First-principles data

Au1 In1 (space group Pnma) / r2SCAN+SOC / near-Fermi-level density of states (DOS, window half-width ≈ 0.2 eV) 0.271 states/eV per atom
Co1 Cu2 La2 Ni1 Si4 (space group P4mm), +3% (110) biaxial strain / LAK (remark: doubtful) / near-Fermi-level density of states (DOS, window half-width ≈ 0.2 eV) 0.498 states/eV per atom
Cd1 Ir2 Nd1 (space group Pmma) / WC / near-Fermi-level density of states (DOS, window half-width ≈ 0.2 eV) 6.189 states/eV per atom
IrCu2Ni (space group I4/mmm), -2.4% biaxial strain in the (100) plane / DFT-r2SCAN / near-Fermi-level density of states (DOS, window half-width ≈ 0.2 eV) 1.169 states/eV per atom / average Fermi velocity 2.385 10⁵ m/s / spin polarization near EF -55.25 % / largest local magnetic moment (spin contribution) 0.574 Bohr magnetons
Cu1 Ni3 Sn3 (space group Cm) / DFT-r2SCAN / near-Fermi-level density of states (DOS, window half-width ≈ 0.2 eV) 0.454 states/eV per atom
Ir1 Mg1 Sc2 (space group P4/mmm), +0.5% (110) biaxial strain / OFR2 / near-Fermi-level density of states (DOS, window half-width ≈ 0.2 eV) 0.573 states/eV per atom / average Fermi velocity 4.049 10⁵ m/s / strain energy 0.218 meV/atom / average in-plane normal stress (+ tensile, − compressive) 0.501 GPa
A15 V3Ir (space group Pm-3n), -2.4% biaxial strain in the (110) plane / DFT-PBEsol (remark: doubtful) / near-Fermi-level density of states (DOS, window half-width ≈ 0.2 eV) 0.725 states/eV per atom
Pd1 Ta1 (space group P4/nmm), uniaxial strain ε = -1% along [100] / DFT-PBEsol / near-Fermi-level density of states (DOS, window half-width ≈ 0.2 eV) 0.552 states/eV per atom / average Fermi velocity 4.467 10⁵ m/s / strain energy 0.618 meV/atom / σ (uniaxial, tension positive) -1.068 GPa
Ga3 Pd2 Rh1 Y3 (space group P-62m) / OFR2 / near-Fermi-level density of states (DOS, window half-width ≈ 0.2 eV) 0.707 states/eV per atom
Mn1 Ni1 P2 Y1 (space group I-4m2) / DFT-r2SCAN / near-Fermi-level density of states (DOS, window half-width ≈ 0.2 eV) 0.680 states/eV per atom
Co1 Fe2 Mn3 (space group Pm) / TM / near-Fermi-level density of states (DOS, window half-width ≈ 0.2 eV) 1.227 states/eV per atom / spin polarization near EF 37.28 % / largest local magnetic moment (spin contribution) 2.130 Bohr magnetons
YbAu2 (space group Fd-3m) / r2SCAN-L / near-Fermi-level density of states (DOS, window half-width ≈ 0.2 eV) 0.587 states/eV per atom
B1 Ga2 In1 Sb4 (space group R3m), at 4 gigapascals / mBEEF / near-Fermi-level density of states (DOS, window half-width ≈ 0.2 eV) 0.061 states/eV per atom
Al4 Co1 Ni1 Ru2 (space group P4mm) / r2SCAN+rVV10 / near-Fermi-level density of states (DOS, window half-width ≈ 0.2 eV) 0.520 states/eV per atom
Al3 C1 N3 Nb1 (space group P3m1) / DFT-PBEsol / near-Fermi-level density of states (DOS, window half-width ≈ 0.2 eV) 0.246 states/eV per atom
Hf5 Ta4 (space group P-3m1) / DFT-HSE06 / near-Fermi-level density of states (DOS, window half-width ≈ 0.2 eV) 0.890 states/eV per atom
Gd2 In1 Pd6 (space group P-3m1), uniaxial strain ε = -0.75% along [0001] / DFT-r2SCAN (remark: doubtful) / near-Fermi-level density of states (DOS, window half-width ≈ 0.2 eV) 0.355 states/eV per atom
NiPt2AgAl4 (space group Pmmm) / DFT (LDA) / near-Fermi-level density of states (DOS, window half-width ≈ 0.2 eV) 0.296 states/eV per atom
Ni3 Pd1 (space group I4/mmm) / DFT-PBEsol / near-Fermi-level density of states (DOS, window half-width ≈ 0.2 eV) 1.621 states/eV per atom / spin polarization near EF -79.95 % / Hill-averaged shear modulus GH 94.64 GPa / aggregate Young's modulus Y (VRH) 248.1 GPa / elastic modulus C11 296.9 GPa / elastic modulus C12 182.6 GPa
Co2 Ge1 In1 (space group Fm-3m) / DFT-PBEsol / near-Fermi-level density of states (DOS, window half-width ≈ 0.2 eV) 0.445 states/eV per atom / average Fermi velocity 4.577 10⁵ m/s / spin polarization near EF 18.78 % / Hill-averaged shear modulus GH 14.45 GPa / aggregate Young's modulus Y (VRH) 42.10 GPa / elastic modulus C11 229.6 GPa
Co2 Fe5 Pt1 (space group R3m), +1.5% (0001) biaxial strain / DFT-PBEsol / near-Fermi-level density of states (DOS, window half-width ≈ 0.2 eV) 0.922 states/eV per atom / spin polarization near EF -63.26 % / largest local magnetic moment (spin contribution) 2.758 Bohr magnetons / strain energy 7.075 meV/atom / average in-plane normal stress (+ tensile, − compressive) 6.247 GPa
Au1 Cu2 Sn1 (space group Cmmm), same cell size and shape as Cu2InSn / DFT-PBEsol / near-Fermi-level density of states (DOS, window half-width ≈ 0.2 eV) 0.338 states/eV per atom
Pd3 Pt3 V2 (space group Pmmm), same cell size and shape as Nb2Pd3Pt3 / DFT-PBEsol / near-Fermi-level density of states (DOS, window half-width ≈ 0.2 eV) 0.923 states/eV per atom / spin polarization near EF 31.95 % / largest local magnetic moment (spin contribution) 0.666 Bohr magnetons
H6 Li1 Na2 Ni1 (space group Fm-3m), at 3 gigapascals / DFT-r2SCAN / near-Fermi-level density of states (DOS, window half-width ≈ 0.2 eV) 0.251 states/eV per atom
Co2 Ru1 Si5 Ti1 (space group P3m1) / DFT-PBEsol / near-Fermi-level density of states (DOS, window half-width ≈ 0.2 eV) 0.491 states/eV per atom
Al5 Rh2 Ti1 (space group Cm) / r2SCAN+rVV10 / near-Fermi-level density of states (DOS, window half-width ≈ 0.2 eV) 0.482 states/eV per atom
S6 Sn2 Ta1 (space group C2/m) / r2SCAN+D3(BJ) / near-Fermi-level density of states (DOS, window half-width ≈ 0.2 eV) 0.179 states/eV per atom / Hill-averaged shear modulus GH 23.90 GPa / aggregate Young's modulus Y (VRH) 58.99 GPa / ν_VRH 0.234
Cd1 Cu2 Sb2 Sr1 (space group P-3m1) / DFT-r2SCAN / near-Fermi-level density of states (DOS, window half-width ≈ 0.2 eV) 0.124 states/eV per atom / elastic modulus C11 124.0 GPa / elastic modulus C12 60.05 GPa / elastic modulus C13 32.02 GPa / elastic modulus C33 72.63 GPa / elastic modulus C44 -6.26 GPa
B2 Ni3 Pd1 (space group Fmm2), uniaxial strain ε = -2% along [100] / BEEF-vdW / near-Fermi-level density of states (DOS, window half-width ≈ 0.2 eV) 0.621 states/eV per atom / strain energy 2.893 meV/atom / σ (uniaxial, tension positive) -4.479 GPa
F6 K2 W1 (space group P-62m) / DFT-PBEsol / near-Fermi-level density of states (DOS, window half-width ≈ 0.2 eV) 1.019 states/eV per atom
EuAg2Si2 (space group I4/mmm) / MS-PBEl / near-Fermi-level density of states (DOS, window half-width ≈ 0.2 eV) 1.244 states/eV per atom / spin polarization near EF 78.40 % / largest local magnetic moment (spin contribution) 6.479 Bohr magnetons
L11 PtCu (space group R-3m), -1% uniaxial strain along [11-20] / DFT-PBEsol / near-Fermi-level density of states (DOS, window half-width ≈ 0.2 eV) 0.423 states/eV per atom / average Fermi velocity 7.484 10⁵ m/s / strain energy 1.218 meV/atom / σ (uniaxial, tension positive) -2.923 GPa